tetragonal Hf2SiGeO8 (I-4m2, #119) was studied in MACE-MPA-0+D3(BJ) (machine-learned potential), where its formation enthalpy equals -3.1 eV/atom.
Within DFT (PBEsol), tetragonal YTi2S4I (P4/mmm, #123) (-2% isotropic strain within the (001) plane) is found to have a volume per atom of 24 A^3/atom.